Calculated properties

## amorphous Ga-Zn oxide (Ga:Zn = 1:5), Zn atom (bonded to 3 O; to 4 O without the defect; 2.60 Å from the defect) at an O vacancy (charge +2; the missing O was bonded to 2 Ga and 1 Zn; nearest metals Ga at 2.1 Å, Zn at 2.6 Å, Zn at 3.0 Å, Ga at 3.3 Å and Zn at 3.4 Å)
HSE06 on r²SCAN geometries results
remark: such values missed their lab check; a learned potential made the glass
C_Q(⁶⁷Zn): 50.4 MHz